Calculated properties

| Formula | Case | Method | Remark | Result |
|---|---|---|---|---|
| product complex of the gas-phase silylation Ni(acac)2 + SiH4 → Ni(SiH3)(acac) + Hacac | triplet; Hacac: acetylacetone (enol), acac: acetylacetonate | ωB97X-D3(BJ) | a ground state's spin is unsure | entropy minus the summed entropies of the isolated reactants, all at 1 bar and 298 K -120.7 J/(mol K) |
| the reactant complex of the gas-phase addition WO2Cl2 + HCHO → W(HCOO)(OH)Cl2 | singlet | ωB97X-D3(BJ) | - | entropy minus the summed entropies of the isolated reactants, all at 1 bar and 298 K -148.3 J/(mol K); length of the additional W-O bond between the two reactants 2.51 Å; W–O Mayer BO (additional inter-reactant bond) 0.18; Hirshfeld charge of the first reactant fragment -0.17 e |
| intermediate of the gas-phase ligand exchange Sc(MeCp)3 + AlH3 → ScH(MeCp)2 + AlH2(MeCp) | in the singlet state, with the new bonds and those yet to be cleaved | ωB97X-D3(BJ) | - | entropy minus the summed entropies of the isolated reactants, all at 1 bar and 298 K -154.7 J/(mol K); length of the additional Sc-Al bond between the two reactants 3.32 Å; Sc–Al Mayer BO (additional inter-reactant bond) 0.23; Hirshfeld charge of the first reactant fragment 0.20 e |
| product complex of the gas-phase ligand exchange MoH2Cp2 + BCl3 → MoHCp2Cl + BHCl2 | multiplicity = 1 | ωB97X-D3(BJ) | - | entropy minus the summed entropies of the isolated reactants, all at 1 bar and 298 K -162.7 J/(mol K); Hirshfeld charge of the first reactant fragment 0.38 e |
| product complex of the gas-phase ligand exchange Al(N(CH3)2)3 + AlH3 → AlH(N(CH3)2)2 + AlH2(N(CH3)2) | multiplicity = 1 | ωB97X-D3(BJ) | - | entropy minus the summed entropies of the isolated reactants, all at 1 bar and 298 K -176.5 J/(mol K); length of the additional N-Al bond between the two reactants 1.95 Å; N–Al Mayer BO (additional inter-reactant bond) 0.65; Hirshfeld charge of the first reactant fragment 0.17 e |
| reactant complex of the gas-phase reaction Hf(CH3CH(CH3)O)4 + SiH3OH → Hf(CH3CH(CH3)O)3(OSiH3) + CH3CH(CH3)OH | singlet; second reactant: a molecular model of a lone silanol, in its smallest model; surface modeled: silica | ωB97X-D3(BJ) | - | entropy minus the summed entropies of the isolated reactants, all at 1 bar and 298 K -222.8 J/(mol K); length of the additional O-Si bond between the two reactants 1.97 Å; O–Si Mayer BO (additional inter-reactant bond) 0.50; Hirshfeld charge of the first reactant fragment 0.07 e |
| the reactant complex of the gas-phase oxidative addition Ru(tmm)(CO)2 + CH4 → RuH(CH3)(tmm)(CO)2 | singlet; tmm: trimethylenemethane | ωB97X-D3(BJ) | - | entropy minus the summed entropies of the isolated reactants, all at 1 bar and 298 K -118.3 J/(mol K); Hirshfeld charge of the first reactant fragment -0.05 e |
| an intermediate of the gas-phase oxidative addition Ni(PF3)3 + HI → NiHI(PF3)3 | singlet, with both the old and the new bonds | ωB97X-D3(BJ) | - | entropy minus the summed entropies of the isolated reactants, all at 1 bar and 298 K -145.8 J/(mol K); Hirshfeld charge of the first reactant fragment 0.02 e |
| the product complex of the gas-phase ligand exchange NbCl5 + Al(C2H5)3 → Nb(C2H5)Cl4 + Al(C2H5)2Cl | singlet | ωB97X-D3(BJ) | - | entropy minus the summed entropies of the isolated reactants, all at 1 bar and 298 K -188.3 J/(mol K); length of the additional Nb-H bond between the two reactants 2.37 Å; Nb–H Mayer BO (additional inter-reactant bond) 0.13; length of the additional Cl-Al bond between the two reactants 2.30 Å; Cl–Al Mayer BO (additional inter-reactant bond) 0.58; Hirshfeld charge of the first reactant fragment 0.05 e |
| entrance-channel complex of the gas-phase CoCl2 + HI → CoClI + HCl protolysis | 2S + 1 = 4 | ωB97X-D3(BJ) | - | entropy minus the summed entropies of the isolated reactants, all at 1 bar and 298 K -102.8 J/(mol K); Hirshfeld charge of the first reactant fragment -0.27 e; net spin population on the first reactant fragment 2.92 |
| precursor complex for the gas-phase AlCl3 + SiF2 → Al(SiClF2)Cl2 insertion | multiplicity = 1 | ωB97X-D3(BJ) | - | entropy minus the summed entropies of the isolated reactants, all at 1 bar and 298 K -152.1 J/(mol K); length of the additional Al-F bond between the two reactants 1.82 Å; Al–F Mayer BO (additional inter-reactant bond) 0.60; Hirshfeld charge of the first reactant fragment -0.04 e |
| pre-reactive complex for HfCl4 + SiH3NHSiH3 → Hf(N(SiH3)2)Cl3 + HCl (gas phase) | singlet; second reactant: a molecular model of an imide bridge; surface modeled: silicon nitride | ωB97X-D3(BJ) | - | entropy minus the summed entropies of the isolated reactants, all at 1 bar and 298 K -181.1 J/(mol K); Hirshfeld charge of the first reactant fragment -0.14 e |
| intermediate in the gas-phase ligand metathesis RhF6 + Al(CH3)3 → Rh(CH3)F5 + Al(CH3)2F | quartet, whose only reacting bonds are the old Rh-F and the new Al-F | ωB97X-D3(BJ) | - | entropy minus the summed entropies of the isolated reactants, all at 1 bar and 298 K -138.9 J/(mol K); length of the additional F-Al bond between the two reactants 1.92 Å; F–Al Mayer BO (additional inter-reactant bond) 0.43; Hirshfeld charge of the first reactant fragment -0.21 e; net spin population on the first reactant fragment 2.01 |
| reactant complex of the gas-phase abstraction Ni(tmeda)Cl2 + H → Ni(CH3N(CH2)CH2CH2N(CH3)CH3)Cl2 + H2 | doublet; tmeda: tetramethylethylenediamine | ωB97X-D3(BJ) | - | entropy minus the summed entropies of the isolated reactants, all at 1 bar and 298 K -115.8 J/(mol K); length of the additional Ni-H bond between the two reactants 1.41 Å; Ni–H Mayer BO (additional inter-reactant bond) 0.80; Hirshfeld charge of the first reactant fragment -0.02 e; net spin population on the first reactant fragment 1.10 |
| precursor complex for the gas-phase HfCl4 + SiCl2 → Hf(SiCl3)Cl3 insertion | multiplicity = 1 | ωB97X-D3(BJ) | - | entropy minus the summed entropies of the isolated reactants, all at 1 bar and 298 K -178.6 J/(mol K); length of the additional Hf-Cl bond between the two reactants 2.66 Å; Hf–Cl Mayer BO (additional inter-reactant bond) 0.41; Hirshfeld charge of the first reactant fragment -0.12 e |
| product complex of the gas-phase silylation MoCp(CO)2(NO) + SiH4 → Mo(SiH3)(CO)2(NO) + CpH | multiplicity = 1 | ωB97X-D3(BJ) | - | entropy minus the summed entropies of the isolated reactants, all at 1 bar and 298 K -158.2 J/(mol K); length of the additional C-Si bond between the two reactants 2.62 Å; C–Si Mayer BO (additional inter-reactant bond) 0.29; Hirshfeld charge of the first reactant fragment 0.05 e |